First-principles data

According to PBEsol, the defect-pyrochlore polymorph of AgTaO3 (under stress-free conditions) (remark: not checked against measurements; the defect-pyrochlore cell's phonons weren't tested) has an energy relative to perovskite of 281.8 meV per formula unit.
At the LDA level, the defect-pyrochlore polymorph of RbTaO3 (under stress-free conditions) (remark: not checked against measurements; the defect-pyrochlore cell's phonons weren't tested) shows an energy relative to perovskite of 77.0 meV per formula unit.
According to r2SCAN+rVV10, YScO3 with the ilmenite structure (under stress-free conditions) (remark: not checked against measurements; the ilmenite-type cell's phonons weren't tested) has an energy relative to perovskite of 271.7 meV per formula unit.
According to PBEsol, NaNbO3 with the ilmenite structure (under stress-free conditions) (remark: not checked against measurements; the ilmenite-type cell's phonons weren't tested) has an energy relative to perovskite of -4.2 meV per formula unit.